Computed values

Ti diffusion along the Σ13 (510)[001] STGB in bcc Mo was studied in r2SCAN (remark: this method missed its lab check), where its migration barrier of the pair of substitutional Ti and a vacancy on Mo sites (along [001]) equals 1.82 eV, its migration barrier of the pair of substitutional Ti and a vacancy on Mo sites (along [1-50]) equals 3.25 eV, its migration barrier of the Ti interstitial or interstitialcy (along [001]) equals 1.45 eV and its migration barrier of the Ti interstitial or interstitialcy (along [1-50]) equals 4.17 eV.